First-principles data

Crystal, Case, Theory, Remark, Reaction energy for separately adsorbed reactants and products [eV]
conversion of surface-bound N₂H₄ to surface-bound NH₂NH and one H adatom on Ir(111) with acac preadsorbed at an areal density of 1.9 nm⁻², "1.61 nm² cell, acac: acetylacetonate", rev-vdW-DF2, not checked against measurements, -0.08